Simulation summary

formula, space group, functional, energy above hull [meV/atom], density [g/cm³]
Li₃FeVP₂O₈F₂, "P1̄, No. 2", r2SCAN+U, 29, 3.33